tetragonal Ag3 Al2 Cu1 (110) [#99], thickness t = 4.3 Å; GAM (remark: doubtful); DOS within ~0.2 eV of E_F 0.392 states/eV per atom
PtAg2Cu3 [R3m], (11-20) surface, 6.8 Å film; r2SCAN; DOS within ~0.2 eV of E_F 0.365 states/eV per atom
trigonal Cu1 Ni3 Ti2 [#164]; optB86b-vdW; DOS within ~0.2 eV of E_F 0.882 states/eV per atom
tetragonal Pb8 Te1 (001) [#139], thickness t = 5.0 Å; HSEsol (remark: doubtful); DOS within ~0.2 eV of E_F 0.164 states/eV per atom
tetragonal Hf1 In4 Pd5 (110) [#123], thickness t = 7.0 Å; PBEsol (remark: doubtful); DOS within ~0.2 eV of E_F 0.554 states/eV per atom
trigonal Hf1 N4 Nb1 Ta2 (11-20) [#156], thickness t = 4.5 Å; LDA; DOS within ~0.2 eV of E_F 0.655 states/eV per atom
tetragonal Hf1 Mn2 P2 (100) [#139], thickness t = 3.8 Å; LDA; DOS within ~0.2 eV of E_F 0.816 states/eV per atom; spin polarization P close to the Fermi level -27.19 %; largest atomic spin magnetic moment 1.931 μB
rhombohedral Ca1 Sc1 Se2 (10-10) [#166], thickness t = 5.7 Å; PBEsol; DOS within ~0.2 eV of E_F 0.865 states/eV per atom
rhombohedral Bi1 La1 Te1 Y1 (11-20) [#160], thickness t = 6.7 Å; PBEsol; DOS within ~0.2 eV of E_F 0.539 states/eV per atom
rhombohedral Ba1 Ge2 Ni1 [#166]; HSEsol+SOC; DOS within ~0.2 eV of E_F 0.328 states/eV per atom; Fermi velocity averaged over the Fermi surface 6.546 10⁵ m/s
tetragonal Ge1 La1 N1 Pd1 (100) [#129], thickness t = 7.9 Å; vdW-DF-cx; DOS within ~0.2 eV of E_F 0.469 states/eV per atom
tetragonal Al3 Ba1 Zn1 (100) [#119], thickness t = 13.4 Å; PBEsol (remark: doubtful: the k-mesh, or the interpolation on it, may be too coarse); DOS within ~0.2 eV of E_F 0.464 states/eV per atom
NiAuSn2 [Pmmn], (001) surface, 9.0 Å film; HSE06; DOS within ~0.2 eV of E_F 0.477 states/eV per atom
tetragonal Ca5 Mg4 Y1 [#123]; HSE06; DOS within ~0.2 eV of E_F 0.828 states/eV per atom
CrRh2 [Cmcm], (001) surface, 10.5 Å film; PBEsol; DOS within ~0.2 eV of E_F 1.216 states/eV per atom
Y2Pd2In [P4/mbm]; HSE06 (remark: doubtful); DOS within ~0.2 eV of E_F 0.348 states/eV per atom
tetragonal Al1 Au1 Ta2 [#99]; r2SCAN; DOS within ~0.2 eV of E_F 0.494 states/eV per atom; Fermi velocity averaged over the Fermi surface 4.100 10⁵ m/s
RuCu2Al3 [P4/mmm], (101) surface, 14.2 Å film; BEEF-vdW; DOS within ~0.2 eV of E_F 0.316 states/eV per atom
tetragonal Ag1 Pd2 W1 [#123]; r2SCAN+D3(BJ)-ATM; DOS within ~0.2 eV of E_F 0.455 states/eV per atom; Fermi velocity averaged over the Fermi surface 5.868 10⁵ m/s
CaNiAl [Pbcm], (010) surface, 3.7 Å film; HSE06; DOS within ~0.2 eV of E_F 0.534 states/eV per atom
Al1 Co1 Rh2, (11-20) slab, ≈8-Å-thick layer; PBEsol; DOS within ~0.2 eV of E_F 1.230 states/eV per atom; spin polarization P close to the Fermi level -13.95 %; largest atomic spin magnetic moment 1.484 μB
hexagonal Ge6 Ni6 Y1 (10-11) [#191], thickness t = 3.8 Å; PBEsol; DOS within ~0.2 eV of E_F 0.666 states/eV per atom
monoclinic Pt1 S2 Se4 Ta2 [#12], 2D sheet, number of layers: 1; rev-vdW-DF2; DOS within ~0.2 eV of E_F 0.170 states/eV per atom
ZrNiSi [P63mc], (11-20) surface, 6.0 Å film; r2SCAN (remark: doubtful: the cells may differ in a second way, such as a distortion that only some of them made, so their differences needn't come from the stated change); DOS within ~0.2 eV of E_F 0.802 states/eV per atom